DFT results

compound  space group  case  measured  method  remark  result
NiAs-type CuSn  -  -  -  r2SCAN  not checked against measurements  λ$_{ep}$ 0.349; λ$_{tr}$ along the a axis 0.350; λ$_{tr}$,c 0.374; ω$_{log}$ 11.0 meV
Ta  Im-3m  -  electron–phonon coupling constant = 0.69 (empirical, from tunnelling or Tc measurements)  RPBE  not checked against measurements  λ$_{ep}$ 0.936; transport electron-phonon coupling constant λ$_{tr}$ 0.900; ω$_{log}$ 12.0 meV
CsCl-type LiPb  -  -  -  PBEsol  not checked against measurements; the phonons aren't converged; the lattice has imaginary phonons at 295 K in one or more functionals  λ$_{ep}$ 0.824; transport electron-phonon coupling constant λ$_{tr}$ 0.989; ω$_{log}$ 6.02 meV
Ni$_{4}$SiY  Cmmm, orthorhombic  cell chosen so that a < b  -  RPBE  not checked against measurements  λ$_{ep}$ 0.269; λ$_{tr}$ along the a axis 0.267; b-axis transport EPC constant 0.278; λ$_{tr}$,c 0.257; ω$_{log}$ 19.3 meV
Nb3Be2  P4/mbm  -  -  r2SCAN  not checked against measurements  λ$_{ep}$ 0.738; λ$_{tr}$ along the a axis 0.734; λ$_{tr}$,c 0.760; ω$_{log}$ 19.2 meV
CsCl-type PdSc  -  -  -  r2SCAN + SOC  not checked against measurements  λ$_{ep}$ 0.339; transport electron-phonon coupling constant λ$_{tr}$ 0.444; ω$_{log}$ 11.2 meV
Cu$_{2}$La  P6/mmm, hexagonal  -  -  r2SCAN + SOC  not checked against measurements  λ$_{ep}$ 0.460; λ$_{tr}$ along the a axis 0.449; λ$_{tr}$,c 0.463; ω$_{log}$ 9.13 meV
Cu$_{2}$Si$_{2}$Sr  I4/mmm, tetragonal  -  -  r2SCAN  not checked against measurements  λ$_{ep}$ 0.297; λ$_{tr}$ along the a axis 0.318; λ$_{tr}$,c 0.301; ω$_{log}$ 20.3 meV
A15 trimolybdenum silicide  -  -  -  RPBE  not checked against measurements  λ$_{ep}$ 0.428; transport electron-phonon coupling constant λ$_{tr}$ 0.410; ω$_{log}$ 23.7 meV
Al$_{3}$Ir  P6$_{3}$/mmc, hexagonal  -  -  r2SCAN  not checked against measurements; the lattice has imaginary phonons at 295 K in one or more functionals  λ$_{ep}$ 0.634; λ$_{tr}$ along the a axis 0.314; λ$_{tr}$,c 0.515; ω$_{log}$ 12.2 meV
SrCu2Ga  R-3m  -  -  r2SCAN  not checked against measurements  λ$_{ep}$ 0.450; λ$_{tr}$ along the a axis 0.475; λ$_{tr}$,c 0.565; ω$_{log}$ 10.0 meV
alpha-diplatinum silicide  -  -  -  r2SCAN  not checked against measurements  λ$_{ep}$ 0.268; λ$_{tr}$ along the a axis 0.168; λ$_{tr}$,c 0.376; ω$_{log}$ 11.8 meV